crystal  symmetry  case  functional  remark  formation energy [eV]
Ti2ZrSr3O9  P-3m1  neutral point defect V_Sr (site 2 of 2), 30-atom cell, chemical potentials of the pure elements  r²SCAN  doubtful: it includes the strain energy of another functional's geometry  9.52
SnCoRu2  Fm-3m  neutral point defect Ru_Sn, 32-atom cell, chemical potentials of the pure elements  PBEsol  -  1.17
rock-salt SnSb  -  neutral point defect H_i, 32-atom supercell, Sb-rich conditions  PET-OMAD-S (machine-learned potential)  -  0.81
ZnGeN2  P3m1  neutral point defect V_Zn, 36-atom cell, chemical potentials of the pure elements  LDA  doubtful: it includes the strain energy of another functional's geometry  4.54
ScYSi2O7  C2/m  neutral point defect V_O (site 5 of 5), 44-atom cell, chemical potentials of the pure elements  SevenNet-l3i5 (machine-learned potential)  -  6.26
ZrSSe  P-6m2  neutral S vacancy, 24-atom cell, from the pure elements  PET-MAD-S 1.6 (machine-learned potential)  doubtful: it includes the strain energy of another functional's geometry  2.34
Sc3ThAs4  Pm-3m  neutral point defect Sc_Th, 32-atom cell, chemical potentials of the pure elements  MACE-MPA-0 (machine-learned potential)  -  -0.64
Al6P5As  Pmm2  neutral P vacancy (site 2 of 3), 24-atom cell, from the pure elements  PET-OMat-S (machine-learned potential)  -  3.88